Simulation summary

At the RPA+rSE@PBEsol//r²SCAN+rVV10 level, MoO₂Cl₂ on the chlorinated (1̄11) surface of monoclinic HfO₂, carrying 2.3 terminal and 6.9 bridging Cl per nm² (molecularly adsorbed at 0.76 per nm²) (remark: not checked against measurements) shows an E_ad (negative values indicate attraction to the surface) of -0.50 eV.
According to optB88-vdW//rev-vdW-DF2, the reaction Ru(C6H6)(chd)* + O* → Ru(cyclo[CCHCHCHCHCH])(chd)* + OH* on Ru(0001) precovered with 5.0 O per nm² (1.59 nm² cell, chd: 1,3-cyclohexadiene) (remark: the same calculation in rev-vdW-DF2 missed its lab check on clean surfaces' barriers; the barrier may be too high, as the path starts above the reactants' lowest state; a lower path, on which other bonds change too, may exist) has a reaction barrier referenced to the separately adsorbed reactants of 1.71 eV.